Computed values

PBE0-D3(BJ)/SMD//B3LYP-D4 predicts that the aqueous cleavage of the Sn-O bond of Sn(OH)3-OGa(OH)2(H2O) (a cluster model of an oxide of In, Ga, Zn or Sn, such as IGZO or ITO) by oxalic acid (extra explicit waters: 3, etchant: 1 M, path: new group binds to the metal first) (remark: this method missed its lab check; no saddle was found, so a constrained structure stands in for it; includes the metal's uptake of water; the metal may hold too few waters; forms with a further bridge, which can be much lower, were left out) has a Gibbs energy ΔG of the Sn–O bond-breaking transition state TS3 at 25 °C referenced to infinitely separated reactants of -68.9 kJ/mol.
HSE06 predicts that the Zr_Si–Sn_Si complex in alpha-quartz SiO2 (charge +1, spin 1/2, about C1 symmetry, nucleus: O with 1 Sn at 2.01 Å and 1 Zr at 2.33 Å, with the most spin) has a p-orbital spin population in the atom's PAW sphere of 0.736 electrons.
RPBE//rev-vdW-DF2 gives Mo(N(CH3)2)4 adsorbed on Mo(110) precovered with 14.3 Zn per nm² (1.75 nm² cell) (remark: the same calculation in rev-vdW-DF2 missed its lab check on clean surfaces; an adsorbed state may be short-lived; it binds differently on the clean surface) a ΔE_ads relative to the clean surface (positive = weaker adsorption) of 0.35 eV.
RPBE//rev-vdW-DF2 predicts that the reaction Cu(P(CH3)3)(acac)* → Cu(P(CH3)3)* + acac* on Al-terminated θ-CuAl2(001) precovered with 2.7 CH3CH(CH2)CH3 per nm² (1.83 nm² cell, acac: acetylacetonate) (remark: the layer rearranges into a higher form than its reference, and a lower one may exist; the search may have missed a lower arrangement of the layer; no saddle, as the path falls straight to the products; the top lies below the separated reactants or products) has an energy of the highest point on the proposed path relative to the gas-phase reactant of -0.19 eV.
HSE06 ΔSCF on r2SCAN+rVV10 geometries gives a C atom (in CO2; bonded to 2 O, and to N of the surface) of reacted CO2 (turned into CH2NO2 (with NH2 from the slab, on Hf)) on HfO2(001) (monoclinic, aminated, 3.8 bridging NH2 + 3.8 bridging OH per nm²) (adsorbed at a surface density of 0.95 × 10¹⁴ per cm²) (remark: not checked against measurements; the surface is metastable, as it has a lower form; other products may be lower; less sure, as electrons probably drifted into a level that the hole pulls down) a ΔBE(C 1s) vs. gas-phase CO2 (reference C bonded to 2 O) of -3.37 eV.
harmonic transition-state theory on optB88-vdW//rev-vdW-DF2 predicts that the reaction CH3OH* → CH3* + OH* on Ir(211) precovered with 1.6 hfac per nm² (1.82 nm² cell, hfac: hexafluoroacetylacetonate) (remark: the same calculation in rev-vdW-DF2 missed its lab check on clean surfaces' barriers) has a log10 k_fwd (s⁻¹) at 200 °C of -2.8, a log10 k_fwd (s⁻¹) at 300 °C of 0.1, a log10 k_fwd (s⁻¹) at 400 °C of 2.1 and a log10(k_rev/s⁻¹) at 300 °C, per site at unit coverages of -5.6.
ωB97M-V/SMD//B3LYP-D4 predicts that the aqueous oxidation of the Si-Si bond of Si(OH)3-SiH2BH3⁻ (a cluster model of boron-doped silicon) by H2O2 (one-step oxidation, [etchant] = 1 M, 3 extra explicit H2O) (remark: this method missed its lab check; the change with temperature is unreliable) has a Gibbs free energy of activation ΔG‡ at 80 °C for the greatest climb from the reactants or any previously reached minimum of 137.2 kJ/mol and a log10 k (Eyring, per bond, k in s⁻¹, 80 °C, 1 M etchant) of -7.4.
HSE06 predicts that oxygen vacancy (V_O) close to the interface between amorphous HfO2 and amorphous SiO2 (model 2) (5.3 Å into the amorphous SiO2 from interface 1, total charge 0, reaction: Si-Si + H2O → Si-OH + H-Si) (remark: one path at one site in one model; not checked against measurements) has an energy barrier from the initial state to the transition state of 1.00 eV, a reverse barrier of 2.70 eV and a ΔE = E_final − E_initial of -1.70 eV.